Simulation summary

According to LDA, Ba substituting for K (site 2 of 2) in K2SrSnCl6 (R3) (1 in 6) (remark: doubtful: it includes the strain energy of another functional's geometry) has a substitution energy of -0.27 eV.
At the LDA level, the point defect Ga_{B} in Sc2Ni6B (Fm-3m) (1 in 4) (remark: doubtful: it includes the strain energy of another functional's geometry) shows a substitution energy of 1.57 eV.
At the r2SCAN+SOC level, the point defect Sb_{Nb} in a sheet of HfNb2Se6 (1 in 6) (remark: doubtful: it includes the strain energy of another functional's geometry) shows a substitution energy of 2.21 eV.
At the PBEsol level, the point defect Al_{Pt} in Pt3In7 (Im-3m) (1 in 12) (remark: doubtful) shows a substitution energy of 1.87 eV.
At the r²SCAN level, the point defect Sr_{Lu} in scheelite-type LuVO4 (1 in 4) shows a substitution energy of 4.32 eV.
At the N12 level, the point defect Sn_{Al} in YPd5Al2 (Fmmm) (1 in 8) (remark: doubtful: it includes the strain energy of another functional's geometry) shows a substitution energy of 0.98 eV.
According to r2SCAN+SOC, Sc substituting for Cd in zinc-blende CdS (F-43m) (1 in 16) (remark: doubtful) has a substitution energy of -1.70 eV.
According to r2SCAN+rVV10, the point defect Sn_{Bi} in ullmannite-type IrBiSe (1 in 8) (remark: doubtful) has a substitution energy of 0.07 eV.
At the HSE06 level, the point defect Sn_{Al} in Y3AlC3 (Pmma) (1 in 4) shows a substitution energy of -0.13 eV.
At the r²SCAN level, the point defect Y_{Ca} (7-fold site) in CaGe2 (P-3m1) (1 in 12) shows a substitution energy of 0.28 eV.
At the optB88-vdW level, the point defect W_{Zr} in ZrZn3 (P63/mmc) (1 in 6) (remark: doubtful: it includes the strain energy of another functional's geometry) shows a substitution energy of 2.62 eV.
According to HSE06, the point defect C_{N} in Ti6N (P-31m) (1 in 4) has a substitution energy of 2.15 eV.
At the r2SCAN+rVV10 level, the point defect Rh_{Ir} in Cs3IrO4 (I4/mmm) (1 in 4) (remark: doubtful: it includes the strain energy of another functional's geometry) shows a substitution energy of 1.25 eV.
According to PBEsol, the point defect Sb_{Cd} in Cd2HgZnSe4 (Amm2) (1 in 8) has a substitution energy of 2.10 eV.
According to GAM, the point defect W_{Nb} in NbB2 (P-3m1) (1 in 18) has a substitution energy of 1.54 eV.
According to HSE06, the point defect Ni_{Mn} in L10 PtMn (1 in 16) has a substitution energy of 0.99 eV.
At the r²SCAN level, the point defect Cu_{Ag} in ZrNi4Ag (F-43m) (1 in 4) shows a substitution energy of -0.11 eV.
According to MACE-MPA-0 (machine-learned potential), the point defect Rh_{Ti} in ecandrewsite (ZnTiO3) (1 in 8) has a substitution energy of 7.35 eV.
At the vdW-DF3-opt2 level, the point defect W_{Zn} in cubic ZnTe (1 in 16) (remark: doubtful: it includes the strain energy of another functional's geometry) shows a substitution energy of 4.70 eV.
At the PBEsol level, the point defect Y_{Sr} in SrNbNO2 (P4mm) (1 in 8) shows a substitution energy of -0.40 eV.
According to MACE-MPA-0 (machine-learned potential), the point defect Hf_{Eu} in EuNiSi2 (Cmcm) (1 in 8) (remark: not the ground state) has a substitution energy of 0.33 eV.
At the PBEsol level, Pb substituting for Ga (site 3 of 5) in Ga5P4Sb (Cm) (1 in 15) shows a substitution energy of 2.10 eV.
According to r2SCAN+SOC, the point defect Nb_{Pd} (next to 9 Pd and 5 Ti) in Ti3Pd5 (P4/mmm) (1 in 20) (remark: doubtful: it includes the strain energy of another functional's geometry) has a substitution energy of 2.06 eV.
According to SevenNet-l3i5 (machine-learned potential), the point defect Cd_{Ca} in CaSi2 (I41/amd) (1 in 18) has a substitution energy of 2.08 eV.
According to PET-OMat-S (machine-learned potential), the point defect Cl_{S} (site 2 of 3) in Pb2SSe (Pm) (1 in 6) has a substitution energy of -0.68 eV.
At the LDA level, Se substituting for Bi (site 2 of 2) in BaBiO3 (R3) (1 in 8) (remark: doubtful: it includes the strain energy of another functional's geometry) shows a substitution energy of 1.76 eV.
At the HSE06 level, Zn substituting for Fe in KLaFe2O6 (P4/mmm) (1 in 8) (remark: doubtful: it includes the strain energy of another functional's geometry) shows a substitution energy of 2.20 eV.
At the WC level, the point defect P_{Sb} in LaZnSbS (R-3m) (1 in 8) (remark: doubtful: it includes the strain energy of another functional's geometry) shows a substitution energy of -0.20 eV.
At the r2SCAN+rVV10 level, the point defect S_{As} (site 3 of 5) in In4Al4As5Sb3 (Cm) (1 in 10) (remark: doubtful: it includes the strain energy of another functional's geometry) shows a substitution energy of -0.11 eV.
At the PBEsol level, the point defect Ga_{Hg} in CdHgZn2Te4 (P-4m2) (1 in 4) shows a substitution energy of 0.43 eV.
According to HSE06, the point defect Ag_{Cu} in La3CuSnS7 (P63) (1 in 4) (remark: doubtful: it includes the strain energy of another functional's geometry) has a substitution energy of 0.55 eV.
At the PBEsol level, Ga substituting for In (8-fold site) in Ca3Zn8In3 (C2/m) (1 in 6) shows a substitution energy of -0.08 eV.